Calculated properties

1. Pd3AgZn [#12]: DFT-r2SCAN incompressibility 152 GPa
2. Sr4PtI4 [#12]: r²SCAN+rVV10 ⟨V_Bader⟩(Sr) 21.0 Å3, ⟨V_Bader⟩(Pt) 48.6 Å3, ⟨V_Bader⟩(I) 53.4 Å3
3. Ag8Ga6Sn [R-3]: DFT-r2SCAN width of the energy range where the principal components of Re ε differ in sign 0.00 eV, average interband ε₂ between 800 and 2500 nm 67
4. Sr2MnAlSe5 [#36]: r²SCAN+rVV10 ⟨V_Bader⟩(Sr) 18.9 Å3, ⟨V_Bader⟩(Mn) 12.0 Å3, ⟨V_Bader⟩(Al) 6.1 Å3, ⟨V_Bader⟩(Se) 33.7 Å3
5. ZnBeTe2 [#26]: r²SCAN with spin–orbit coupling valence-band spin splitting Δv 0.00 meV, valence-band spin-splitting constant 0.15 eV Å, conduction band spin-splitting energy 0.00 meV, k-linear conduction-band spin-splitting coefficient 0.24 eV Å
6. Sr2ScPd7P3 [#119]: DFT-r2SCAN 400–700 nm absorption cross section per volume of a sphere in water in the small-particle limit 21 μm²/μm³, 700–1350 nm absorption cross section per volume of a sphere in water in the small-particle limit 6.5 μm²/μm³
7. Ba3Ce2UP6 [C2/m]: r²SCAN+rVV10 nearest-neighbour U–P distance 2.78 angstrom, nearest-neighbour Ce–P distance 2.92 angstrom, nearest-neighbour Ba–P distance 3.23 angstrom
8. NdMnGe [P4/nmm]: DFT-r2SCAN density of states at the Fermi level 0.079 per eV per atom
9. Ho5Ni2Sb [I4/mcm]: DFT-r2SCAN imaginary part of the dielectric constant due to interband transitions at 0.5 eV 69, imaginary part of the dielectric constant due to interband transitions at 0.75 eV 49, imaginary part of the dielectric constant due to interband transitions at 1 eV 34, imaginary part of the dielectric constant due to interband transitions at 1.25 eV 27, imaginary part of the dielectric constant due to interband transitions at 1.5 eV 23, imaginary part of the dielectric constant due to interband transitions at 2 eV 17
10. ordered CsSr0.5Ca0.5Sb [#115]: r²SCAN+rVV10 hole effective mass in the ab plane 7.1 mₑ, mh* along c 1.9 mₑ
11. Sn3B4O9 [P21/c]: DFT-HSE06 calculated band gap 3.69 eV
12. Na2UMo2O10 [P212121]: DFT-r2SCAN enthalpy of formation -2.48 eV/atom
13. CuNb2Te4 [#156]: r²SCAN+rVV10 nearest-neighbour Cu–Te distance 2.47 angstrom, nearest-neighbour Nb–Te distance 2.80 angstrom
14. ScFe2Si2 [#139]: DFT-r2SCAN average net Bader charge per Sc atom 1.58 e, average net Bader charge per Fe atom 0.02 e, average net Bader charge per Si atom -0.82 e
15. LaPd2Zn [#62]: DFT-r2SCAN Zn 3d electron count per atom (filled states) 9.9, occupied Zn 3d band centre relative to EF -7.36 eV
16. LaAuS2 [#7]: r²SCAN+rVV10 calculated band gap 1.94 eV
17. Na2Au3Si2 [#12]: DFT-r2SCAN unscreened plasma energy of the conduction electrons 4.30 eV, lowest unscreened intraband plasma energy over electric-field directions 2.89 eV, ħω of the lowest plasmon 10.91 eV, solar absorptance αs (opaque) 47 %, VLT (10 nm film) 31 %, width of the energy range where the principal components of Re ε differ in sign 0.00 eV
18. ZrCo3As2 [C2/m]: DFT-r2SCAN bulk resistivity times mean free path along the axis where the product is largest 63.9 ×10⁻¹⁶ Ω m², spin polarization of the current -8 %
19. YNb2O5N [#1]: DFT-r2SCAN enthalpy of formation -2.91 eV/atom
20. ScMgAu6 [C2/m]: DFT-r2SCAN atomic volume 17.6 Å3/atom
21. Ni2InSn [Pmmn]: DFT-r2SCAN reflectivity (450 nm) 49 %, reflectivity (550 nm) 52 %, reflectivity (633 nm) 62 %, reflectivity (650 nm) 63 %
22. HfZrRuIr [F-43m]: DFT-r2SCAN shear modulus G 58.8 GPa, tensile modulus 160 GPa, lateral contraction ratio ν 0.36, mass density 13.4 g/cc, K 197 GPa, A^U 0.44
23. LiInSeS [I212121]: DFT-r2SCAN a-axis hole effective mass 1.0 mₑ, effective mass of holes in the b direction 1.1 mₑ, mh* along c 1.2 mₑ
24. C2H8N8O6Sr [C2/c]: r²SCAN+rVV10 enthalpy of formation -0.63 eV/atom